1. V_O–F complex near the interface of SiO₂ with Si(001), model 2, 0.8 Å from interface 1 on the Si side: HSE06 (remark: one site in one model; the passivant doesn't stay bonded at the defect) net spin moment of the cell at charge 0 1 μ_B, distance from the F atom to its nearest bonded neighbor, Si, in the 0 charge state 1.596 angstrom, q_IAO(F), charge state 0 -0.54 e, Hirshfeld spin on the main spin-bearing atom, Si, q = 0 0.45 μ_B
2. W on Ga's site with added H near the interface of amorphous Al2O3 on β-Ga2O3(-201), 7.0 Å into the β-Ga2O3 from interface 1: HSE06 (remark: one site in one model; the passivant doesn't stay bonded at the defect; its depth differs with its charge) net spin moment of the cell at charge +4 0.00 μ_B
3. Si on C's site near the interface of nitrided SiO2 on the polar faces of 4H-SiC, 6.4 Å into the 4H-SiC from interface 1, the Si face, (0001), of 4H-SiC against nitrided SiO2, at a site bonded to 4 Si: HSE06 (remark: one site in one model) net spin moment of the cell at charge +2 0.00 μ_B, length of the shortest bond formed by the Si atom, with Si, in the +2 charge state 2.162 angstrom, q_IAO(Si), charge state +2 -0.01 e
4. O vacancy close to the SiO₂/Al₀.₂₅Ga₀.₇₅N interface for the two polar orientations of Al₀.₂₅Ga₀.₇₅N, 1.4 Å into amorphous SiO₂ from interface 2 (N face, (0001̄), of Al₀.₂₅Ga₀.₇₅N), site bonded to 2 Si: HSE06 (remark: one site in one model) net spin moment of the cell at charge 0 0.00 μ_B, d(Si–Si), shortest across the vacancy in the 0 charge state 2.36 angstrom
5. C on O's site with added F near the interface of amorphous SiO₂ on amorphous InGaZnO₄ (model 2), in the amorphous InGaZnO₄, 1.9 Å away from interface 1: HSE06 (remark: one site in one model; its depth differs with its charge) net spin moment of the cell at charge +2 1 μ_B, Hirshfeld spin on the main spin-bearing atom, C, q = +2 0.34 μ_B